DFT results

Compound; Space group; System; Theory; Remark; Work function φ [eV]
monoclinic Hf2VS3Te3; Cm; atomically thin sheet, layer count 1; DFT (LDA); doubtful; 5.3
(110) tetragonal MoGeSi surface; I4mm; thickness t = 11.5 Å; DFT-PBEsol; -; 4.3
(100) orthorhombic HfNiGe2 surface; Pmn2_1; thickness t = 7.8 Å; DFT-PBE; -; 4.2
(10-10) hexagonal nickel(II) telluride surface; -; thickness t = 10.3 Å; WC; -; 4.6
(111) α-tin surface; Fd-3m; 15.1-Å-thick slab passivated with hydrogen; WC; -; 4.5
(100) monoclinic niobium diphosphide surface; C2/m; thickness t = 11.6 Å; DFT-PBE; -; 3.7
CrNbSe2S2; -; sheet; HSEsol; doubtful: this k-mesh is coarse for a metal; 5.8
L12 Cu3Au; Pm-3m; (111) surface, 8.8 Å film; DFT-PBE; -; 4.8